r2SCAN predicts that HfTa₃Ni₂ (Fmm2) has a volume of 15.9 Å³ per atom.
r2SCAN gives Sc5Pt26Te10 (P2/m) a net magnetic moment of 0.00 μB per atom.
r2SCAN gives LuThMn₁₈Co₂₀ (I4/m) a bulk modulus of 183 GPa.
G0W0 with spin-orbit coupling predicts that Ge₂Si (Pmma) has a theoretical band gap of 0.82 eV.